Computed values

Compound; Space group; Case; Method; Remark; Result
AgAl3Sc4; Pmmm, No. 47; neutral Ag_Al (site 1 of 2), 32-atom host supercell; hybrid DFT (HSE06); -; DOS within ~0.4 eV of EF 0.493 states/eV per atom
CoAl5; P-3m1; Ge substituting for Al (site 2 of 3), 1 in 20; rVV10; -; "DOS within ~0.4 eV of EF 0.534 states/eV per atom; spin polarization ratio near the Fermi energy -13.93 %; cell spin magnetic moment 1.927 μB; maximum site-projected spin moment 0.568 μB"
Fe3GeZr2; P6_3/mmc, No. 194; -; hybrid DFT (HSE06); doubtful: the cells may be in different spin or electronic states, so their differences needn't come from the stated change; "DOS within ~0.4 eV of EF 0.510 states/eV per atom; spin polarization ratio near the Fermi energy -28.04 %; maximum site-projected spin moment 3.014 μB"
Ir2PdZn4; I4/mmm, No. 139; neutral V_Pd, 28-atom host supercell; DFT (r2SCAN); -; DOS within ~0.4 eV of EF 0.272 states/eV per atom
Si5C; Cmc21; Ge substituting for C, 1 in 6; hybrid DFT (HSE06); doubtful: the average over energy may be far from the value at the Fermi level itself, and can even change the other way; DOS within ~0.4 eV of EF 0.021 states/eV per atom
Al2Ir5Ru3Ta6; I4mm, No. 107; -; TM; -; DOS within ~0.4 eV of EF 0.692 states/eV per atom
InIrNiSc; F-43m, No. 216; neutral Ni_Sc, 32-atom host supercell; DFT (r2SCAN); -; DOS within ~0.4 eV of EF 0.582 states/eV per atom
fluorite-type nickel disilicide; -; Be_Ni, 1/8 substitution; r2SCAN+rVV10; -; DOS within ~0.4 eV of EF 0.270 states/eV per atom
TiCu2; Cmcm; (100) surface, 3.9 Å film; r2SCAN+D3(BJ)-ATM; -; DOS within ~0.4 eV of EF 1.037 states/eV per atom
AlPd2; Pnma, No. 62; Au_Al, 1/8 substitution; hybrid DFT (HSE06); -; DOS within ~0.4 eV of EF 0.293 states/eV per atom
Pd3Ni4; R3m; Mn substituting for Ni (site 4 of 4), 25% Mn; DFT (r2SCAN); -; "DOS within ~0.4 eV of EF 0.739 states/eV per atom; spin polarization ratio near the Fermi energy -55.15 %; cell spin magnetic moment 7.263 μB; maximum site-projected spin moment 3.807 μB"
O8W3; P2/c, No. 13; -; hybrid DFT (HSE06); -; DOS within ~0.4 eV of EF 0.259 states/eV per atom
Cu4In3Sn; Pmm2, No. 25; Pb_In (site 2 of 3), 1/12 substitution; AM05; -; DOS within ~0.4 eV of EF 0.320 states/eV per atom
AsMg2Ni3; P6_3/mmc, No. 194; -; HISS; -; DOS within ~0.4 eV of EF 0.353 states/eV per atom
NiPb3Y5; P6_3/mcm, No. 193; -; DFT (PBEsol); -; DOS within ~0.4 eV of EF 0.756 states/eV per atom
Ag14PdPt; Amm2, No. 38; -; r2SCAN+SOC; -; DOS within ~0.4 eV of EF 0.301 states/eV per atom
BiPd4Pt; C2/m, No. 12; -; SOGGA; -; DOS within ~0.4 eV of EF 0.820 states/eV per atom
ReSe8W3; Pmm2, No. 25; -; mBEEF; doubtful: the average over energy may be far from the value at the Fermi level itself, and can even change the other way; DOS within ~0.4 eV of EF 0.211 states/eV per atom
Cu3Ni6SbSn2; P-3m1, No. 164; Au_Ni (next to 4 Cu, 1 Sb and 3 Sn), 1/24 substitution; DFT (r2SCAN); -; DOS within ~0.4 eV of EF 0.510 states/eV per atom
Hf3N6NbTa2; P3m1, No. 156; -; hybrid DFT (HSE06); -; DOS within ~0.4 eV of EF 0.227 states/eV per atom
AgCu8In3; Cm; -; DFT (LDA); -; DOS within ~0.4 eV of EF 0.365 states/eV per atom
Pt2TaW; C2/m, No. 12; -; DFT (PBEsol); -; DOS within ~0.4 eV of EF 0.651 states/eV per atom
Cu3SbSe4; I-42m; Nb substituting for Sb, 1 in 4; r2SCAN+SOC; -; DOS within ~0.4 eV of EF 0.318 states/eV per atom
Mo8P5; Pm, No. 6; neutral V_P (site 3 of 5), 26-atom host supercell; DFT (r2SCAN); -; DOS within ~0.4 eV of EF 0.612 states/eV per atom
Ti3Ta3V2C4; P3m1; -; r2SCAN+rVV10; -; "DOS within ~0.4 eV of EF 0.544 states/eV per atom; spin polarization ratio near the Fermi energy 23.81 %; maximum site-projected spin moment 1.942 μB"
BiMnPd6; P4/mmm, No. 123; neutral V_Bi, 32-atom host supercell; DFT (PBEsol); -; "DOS within ~0.4 eV of EF 0.842 states/eV per atom; spin polarization ratio near the Fermi energy 7.80 %; cell spin magnetic moment 18.53 μB; maximum site-projected spin moment 3.980 μB"
WTiMo2Se8; Pmm2; -; r2SCAN+rVV10; -; DOS within ~0.4 eV of EF 0.325 states/eV per atom
BRh6Sc2; Fm-3m, No. 225; neutral B_i, 36-atom host supercell; hybrid DFT (HSE06); -; DOS within ~0.4 eV of EF 0.505 states/eV per atom
CN3Nb2V2; P3m1, No. 156; neutral v_C, 32-atom host supercell; DFT (PBEsol); -; DOS within ~0.4 eV of EF 0.451 states/eV per atom
AlC3Nb4; P6_3/mmc, No. 194; Li_Nb (3-fold site), doped with 12.5% lithium; hybrid DFT (HSE06); -; DOS within ~0.4 eV of EF 0.250 states/eV per atom
AlPt9Ta2; P4/mmm, No. 123; neutral V_Ta, 24-atom host supercell; hybrid DFT (HSE06); -; DOS within ~0.4 eV of EF 0.364 states/eV per atom
In3Al4P4Sb3; R3m; neutral Al vacancy (site 2 of 4), 42-atom cell; DFT (LDA); -; DOS within ~0.4 eV of EF 0.196 states/eV per atom